Calculated properties

transfer of one chlorine atom from IrCl(CO)3* to the surface, leaving Ir(CO)3*, on Al/Ir-terminated IrAl(110) with Ir preadsorbed at an areal density of 15.6 nm⁻², 1.02 nm² cell
functional: RPBE//rev-vdW-DF2
transition-state energy relative to the gas-phase reactant: -2.24 eV

reaction Mo((CH3)3CN)2(N(CH3)2)2* → Mo(CH3C(CH2)(CH3)N)((CH3)3CN)(N(CH3)2)2* + H* on Mo(321) precovered with 1.8 (CH3)3CN per nm², 1.67 nm² cell
functional: rev-vdW-DF2
remark: this method missed its lab check on clean surfaces' barriers
transition-state energy relative to the gas-phase reactant: -3.11 eV
transition-state energy relative to that on the clean surface, both referenced to the gas phase: 0.97 eV

the reaction AlCl3* → AlCl2* + Cl* on Al-terminated RuAl(100) precovered with 2.5 Me-amd per nm², 1.61 nm² cell, Me-amd: N,N'-dimethylacetamidinate
functional: optB88-vdW//rev-vdW-DF2
remark: the same calculation in rev-vdW-DF2 missed its lab check on clean surfaces' barriers; the barrier may be too high, as the path starts above the reactants' lowest state; the saddle has no imaginary mode on a rigid slab
transition-state energy relative to the gas-phase reactant: -2.02 eV

Ru(dmpd)2* → Ru(CH3C(CH2)CHC(CH2)CH2)(dmpd)* + H* step on a ruthenium(10-15) surface precovered with 5.9 NH per nm², 1.69 nm² cell, dmpd: 2,4-dimethylpentadienyl
functional: RPBE//rev-vdW-DF2
remark: the layer rearranges into a higher form than its reference, and a lower one may exist; the search may have missed a lower arrangement of the layer
transition-state energy relative to the gas-phase reactant: 2.41 eV
transition-state energy relative to that on the clean surface, both referenced to the gas phase: 3.07 eV